Simulation summary

formula	space group	case	functional	result
tetragonal TiPt$_{2}$Al$_{5}$	I4/mmm	uniaxial strain ε = +2.4% along [100]	DFT (LDA)	electronic density of states near the Fermi level (within about 0.2 eV) 0.313 states/eV per atom
tetragonal Pt$_{4}$Zn$_{3}$Al	I4/mmm	-	SevenNet-0 (machine-learned potential)	G$_{Hill}$ 26.31 GPa; Hill Young's modulus E$_{H}$ 75.07 GPa; elastic modulus C$_{11}$ 203.7 GPa; elastic modulus C$_{12}$ 148.7 GPa; elastic modulus C$_{13}$ 160.2 GPa; elastic modulus C$_{33}$ 196.0 GPa